Relaxed structures from a DFT study of MgZnO2 (Pmc21) with Al on 12.5% of the Zn sites (2.6×10²¹ cm⁻³); ordered alloy, periodic array of neutral dopants, at the undoped r2SCAN lattice

They can include metastable forms, forms that only their symmetry keeps from distorting, and reference structures, such as a clean host or a free molecule. Many lattices were held, and may come from another functional.

A doped cell (1 Al, 8 Mg, 16 O and 7 Zn atoms), relaxed in r2SCAN on the undoped crystal's lattice:
32
Lattice="0 -5.614 5.1527 0 5.614 5.1527 -6.5291 0 -5.1527" pbc="T T T"
Mg -6.517 -0.953 -2.575
O -4.897 -1.873 -1.972
O -6.367 0.996 -2.022
Mg -6.527 -4.659 0.014
Zn -4.897 -1.858 0.004
Mg -6.527 0.957 0
Mg -3.266 0.957 0
Zn -4.897 3.736 0.018
O -6.526 -0.91 0.597
O -3.267 -0.91 0.597
O -4.897 1.854 0.572
O -1.632 1.852 0.584
O -6.511 4.702 0.606
O -4.897 -3.767 0.776
Al -4.897 -3.75 2.573
Zn -1.607 -3.731 2.574
Mg -6.528 -0.965 2.569
Mg -3.266 -0.965 2.569
Zn -4.897 1.864 2.56
Zn -1.658 1.883 2.574
Mg -3.276 4.661 2.578
O -3.427 -4.618 3.13
O -4.897 -2.035 3.087
O -1.628 -1.845 3.16
O -6.523 0.898 3.202
O -3.271 0.898 3.202
O -1.636 3.769 3.16
Zn -1.64 -1.864 5.159
Mg -3.267 0.955 5.167
Zn -1.625 3.75 5.159
O -1.632 1.852 5.736
O -3.283 -0.912 5.758
